WVSe4 (space group P21/c), spins ferromagnetic; HSE06 hybrid DFT; magnetic moment 0.30 μB per atom
Ni8CoMn3 (space group P4/mmm, no. 123), +1.12% [001]/[100] shear strain; DFT-LDA; computed electronic band gap 0.00 eV
Al2In2P3As (space group R3m, no. 160), -2.4% equibiaxial strain in (0001); GGA-PBE; directionally averaged hole effective mass (harmonic mean) 0.229 m0; E(ε) − E(0) 13.30 meV per atom; average in-plane stress (tensile positive) -3.764 GPa
Mo2CrVN4 (space group P-3m1, no. 164), -2.4% equibiaxial strain in (0001); GGA-PBE (remark: doubtful); volume per atom 8.9 Å³/atom
NbRbSe3 (space group Amm2, no. 38); SevenNet-l3i5 (machine-learned potential); bulk modulus K 44 GPa
P-AuBr, [100] axis strained uniaxially by -2.25%; r²SCAN+rVV10; electron band mass 0.69 m0
Cd2SSe (space group P-6m2); SevenNet-0 (machine-learned potential) (remark: without LO-TO splitting); top zone-centre optical mode 215 cm^-1
IrPd3GeSi3 (space group Pm); GGA-PBE; computed electronic band gap 0.00 eV
Al2YLaO6 (space group I-42m, no. 121), [001] axis strained uniaxially by -1.5%; GGA-PBEsol; cell length a 5.288 Å; cell length c 7.432 Å; crystallographic density D_x 6.038 g/cm^3; avg. NN distance r_NN 1.984 Å; minimum first-shell distance around Al 1.858 Å; longest Al bond length in the first coordination shell 1.908 Å
rutile TiO2 (space group P42/mnm, no. 136), +3% equibiaxial strain in (100); GGA-PBE (remark: without LO-TO splitting); top zone-centre optical mode 744 cm^-1; vs experiment: unstrained TiO2 (rutile, P42/mnm): highest zone-centre phonon 826 cm⁻¹ (B2g, highest Raman-active mode)
WSnO5 (space group I4mm, no. 107), at p = 3 GPa; GGA-PBE; volume per atom 18.6 Å³/atom
Nb3Te5Se (space group Cm, no. 8); PET-OMat-S (machine-learned potential); frequency of the lowest Γ-point optical mode (negative values denote imaginary frequencies) 68.07 cm^-1
OsTi (space group Pm-3m, no. 221), constrained to the HfOs lattice; PET-OMat-S (machine-learned potential) (remark: without LO-TO splitting); top zone-centre optical mode 131 cm^-1
SnVS4 (space group P-3m1); GGA-PBE (remark: doubtful: it includes the strain energy of another functional's geometry); formation energy -0.43 eV per atom
VNF (space group Cmmm, no. 65); GGA-PBEsol (remark: not the ground state); magnetic moment 0.33 μB per atom
InSc2Y3N6 (space group Cm, no. 8); GGA-PBEsol; cell length a 17.13 Å; lattice constant b 3.333 Å; cell length c 5.782 Å; crystallographic density D_x 5.917 g/cm^3; avg. NN distance r_NN 2.301 Å; conventional unit-cell parameter β 109.2 degrees
YCo4Sb2 (space group P42/mnm); GGA-PBE; largest local magnetic moment (spin contribution) 1.040 μB
Zr3Mn8Si (space group P3m1), no spin; revPBE; average DOS within approximately ±0.4 eV of the Fermi level 1.209 states/eV per atom
cubic perovskite YAlO3 (space group Pm-3m), at 7.5 GPa; GW (G0W0 from PBE); computed electronic band gap 4.62 eV
MoSSe, sheet, +1.6% uniaxial strain in its plane, at right angles to a shortest lattice vector; GGA-PBE; electron band mass 0.50 m0
TiHf4C5 (space group R-3m, no. 166); GGA-PBEsol; formation energy -0.97 eV per atom
Zn3Se2Te (space group P-3m1, no. 164); PBE+D3(BJ); computed electronic band gap 0.00 eV
C2GeSi (space group C2/m, no. 12); WC; average DOS within approximately ±0.2 eV of the Fermi level 0.240 states/eV per atom
La3BiAl2O9 (space group P4/mmm); LAK (remark: doubtful: it includes the strain energy of another functional's geometry); formation energy -2.89 eV per atom